Task: estimate the HSE06 on r2SCAN geometries result for an In atom (bonded to 5 O; 3.11 Å from the defect) at interstitial H (charge +1; as a hydroxyl; nearest metals Zn at 2.5 Å, In at 2.8 Å, In at 2.8 Å, Ga at 3.0 Å and In at 3.1 Å) in amorphous InGaZnO4 (cooled at 270 K/ps) (remark: such values missed their lab check, which had only other elements; a learned potential made the glass).
Answer: quadrupole coupling C_Q of ¹¹⁵In 183 MHz

Task: estimate the transition-state theory on optB88-vdW//r2SCAN+rVV10 result for the reaction [C6H4N3]* + Hf(NMe2)4 → NMe2* + [C6H4N3]Hf(NMe2)3 (Hf(NMe2)4 = tetrakis(dimethylamido)hafnium) at a full inhibitor layer of benzotriazole (bound by benzotriazole + OH* → C6H4N3* + H2O; 2.1 per nm²) on a-SiO2 with an OH site density of 4.1 sites/nm² (cell footprint 1.45 nm², gas pressure set to 10 Pa) (remark: not checked against measurements; an unconfirmed saddle; one patch of a glass that a learned potential made; the slab has a lower form; with estimated vibrations).
Answer: log10 of the net rate per site in s⁻¹, ignoring competing reactions (150 °C) -2.5, log10 of the net rate per site in s⁻¹, ignoring competing reactions (250 °C) -2.9 and log10 of the net rate per site in s⁻¹, ignoring competing reactions (350 °C) -3.2